Q: What does LAK on r2SCAN geometries give for an O atom (bonded to 1 Ga and 2 Zn at 1.78 to 1.95 Å) in low-density a-InGaZnO4 model with ρ = 5.53 g·cm⁻³ (defect-free quenched configuration #8) (remark: such values missed their lab check; a learned potential made the glass)?
A: The C_Q (e²qQ/h) of ¹⁷O is 4.73 MHz.